Computed values

According to HSE06, zinc-blende InP (F-43m) (-0.5% uniaxial strain along [111]) has a calculated lowest direct band-gap energy E_dir of 1.311 eV. Experimentally, InP (F-43m) has a band gap of 1.3 eV (p-type). At the HSE06@PBE level, AlGa2As3 (I-4m2, tetragonal) (on the lattice of Ga2AlP3) shows a calculated lowest direct band-gap energy E_dir of 2.122 eV. At the GLLB-SC level, matlockite-type BaFCl (P4/nmm) shows a calculated lowest direct band-gap energy E_dir of 9.389 eV. At the r²SCANh level, HgNa2I4 (P-42m, tetragonal) (on the lattice of Ag2HgI4) shows a calculated lowest direct band-gap energy E_dir of 2.758 eV.